First-principles data

La1 Mg1 Si2 (P-3m1, no. 164) by r2SCAN meta-GGA => bulk elastic modulus 65 GPa